First-principles data

Crystal; Space group; System; Method; Remark; Result
PtAg3; Pm-3m; (311) surface, 3.6 Å film; HSE03; doubtful: it includes the strain energy of another functional's geometry; surface energy per unit area 1.1 J/m²
PdAgO2; C2/m; neutral Pd vacancy (4-fold site), 24-atom cell; HSE06; doubtful; net magnetic moment of the simulation cell (spin only) 2 μ_B
trigonal Sr₃Ga₃Si₂SbO₁₄; P321, #150; -; PBEsol; -; "elastic stiffness c13 77.22 GPa; elastic stiffness c33 201.8 GPa; elastic stiffness c44 50.43 GPa; polycrystalline Poisson's ratio ν (Hill average) 0.311"
Rh2AgSn4; R-3m; Pt substituting for Rh, 1 in 8; PBEsol; -; density of states within about 0.4 eV of the Fermi energy 0.405 states/eV per atom
La2AuSi2; C2/m; -; r2SCAN; -; "theoretical density 7.274 g cm⁻³; average nearest-neighbour interatomic distance 2.737 Å; unit-cell edge length a 11.34 Å; b 4.390 Å; unit cell dimension c 11.06 Å; β (conventional cell) 118.3 degrees"
tetragonal MgTiTa; P4/nmm, #129; (110) surface plane, 4.6 Å film; EAM (force field); -; surface energy per unit area 1.2 J/m²
tetragonal HfV₂Ga₄; I4/mmm, #139; -; HSE06; doubtful: it includes the strain energy of another functional's geometry; formation energy per atom -0.4 eV/atom
Ni2B; I4/mcm; Ta substituting for Ni, 1 in 16; r2SCAN; -; energy of substitution 0.2 eV
monoclinic Ta₄Nb₃VC₈; P2/m, #10; neutral carbon self-interstitial, 32-atom cell; r2SCAN+SOC; -; density of states within about 0.4 eV of the Fermi energy 0.342 states/eV per atom
ZrSeTe; -; neutral tellurium vacancy in a sheet, 48-atom cell, from the pure elements; PET-MAD-S 1.6 (machine-learned potential); -; energy of formation 1.5 eV
cubic Fr₂PdH₆; Fm3̄m, #225; -; PET-MAD-S 1.6 (machine-learned potential); -; "isotropic shear modulus μ (Hill approximation) 4.07 GPa; Young's modulus (Voigt–Reuss–Hill average) 10.59 GPa; elastic stiffness c11 17.73 GPa; elastic stiffness c12 4.54 GPa; elastic stiffness c44 2.91 GPa; polycrystalline Poisson's ratio ν (Hill average) 0.302"
hexagonal Y₃Ni₂CuAl₃; P6̄2m, #189; (101̄0) surface plane, 18.1 Å film; MACE-MPA-0 (machine-learned potential); -; surface energy per unit area 1.4 J/m²
Eu; P63/mmc; (10-11) surface, 11.6 Å film; PBEsol+U; -; magnetization M 7.6 μ_B/atom
orthorhombic YAgTiS₄; Imma, #74; -; PBEsol; -; formation energy per atom -1.3 eV/atom
tetragonal ordered Cd₀.₂Zn₀.₈S₀.₈Se₀.₂; I4̄m2, #119; (100) surface plane, 3.9 Å film; PBEsol; -; surface energy per unit area 0.4 J/m²
orthorhombic AgTeCl₃F₃; Fmm2, #42; -; PBEsol+D3(BJ); doubtful: it includes the strain energy of another functional's geometry; energy relative to the composition-weighted average of AgTeF₆ and AgTeCl₆ in their Fm3̄m forms 3.726 meV atom⁻¹